Computed values

At the r²SCAN on r²SCAN+rVV10 geometries level, a surface Zn atom (bonded to 4 O; 1.3 Å below the adsorbate-free surface's top heavy atom; one of 3 alike) beside reacted HCOOH (split into OH (on Zn) and CHO (on O and Zn)) on hydroxylated wurtzite ZnO(0001) with a bridging OH density of 5.6 × 10¹⁴ cm⁻² (at a coverage of 0.92/nm²) (remark: the slab has an unscreened polarization field; other products may be lower) shows a Zn Bader charge (ground state) of 1.29 e, a Bader charge on Zn in the core-hole state, including the charge of the hole of 1.86 e and an initial-state ΔBE(Zn 2p3/2) range across like atoms (max − min) of 0.13 eV.